{"compound": "a layer of atomic F on the ferromagnetic Co(0001) surface", "system": "10.5 F atoms/nm²", "method": "r²SCAN+rVV10 on rescaled rev-vdW-DF2 geometries", "remark": "the same calculation in rev-vdW-DF2 missed its lab check on pure metals; metastable, as a structure with another adatom moved lies lower", "per-F average adsorption energy relative to gaseous HF minus one-half gaseous H2, negative if exothermic [eV]": -0.71}